Computed values

Q: What does DFT (PBE) give for a (10-10) slab of GaRhHf in P-62m, No. 189 (d_slab = 12.5 Å)?
A: The E_surf is 1.95 J m-2.

Q: What does PET-OMat-S (machine-learned potential) give for the (111) surface of NaTh3 in Pm-3m (11.4 Å film)?
A: The E_surf is 0.76 J m-2.

Task: estimate the PET-MAD-S 1.6 (machine-learned potential) result for a (101) slab of dizirconium silicide in I4/mcm, No. 140 (d_slab = 4.1 Å).
Answer: E_surf 1.98 J m-2

Q: What does DFT (PBEsol) give for a (110) slab of CdAgSb in F-43m, No. 216 (d_slab = 4.6 Å)?
A: The E_surf is 0.59 J m-2.

Q: What does r2SCAN+SOC give for the (110) surface of W6Mo in C2/m (4.3 Å film) (remark: doubtful: it includes the strain energy of another functional's geometry)?
A: The E_surf is 3.60 J m-2.

Q: What does DFT (PBEsol) give for a (010) slab of titanium monosilicide in Cmmm, No. 65 (d_slab = 10.5 Å) (remark: doubtful: it includes the strain energy of another functional's geometry)?
A: The E_surf is 1.42 J m-2.

Task: estimate the DFT (PBEsol) result for a (110) slab of rock salt indium nitride in Fm-3m, No. 225 (d_slab = 9.8 Å).
Answer: E_surf 1.65 J m-2

Q: What does DFT (PBE) give for a (100) slab of MoW2Si6 in C2/m, No. 12 (d_slab = 17.8 Å)?
A: The E_surf is 2.39 J m-2.